Computed values

Compound, Space group, Case, Theory, Density of states within about 0.2 eV of the Fermi energy [states/eV per atom]
Cr4V5 (100), #139, d_slab = 8.7 Å, r2SCAN+rVV10, 1.123